According to HSE06 hybrid DFT, Er_Ti in anatase (titania) has a displacement of the Er atom from the lattice site (charge +1) of 0.20 Å.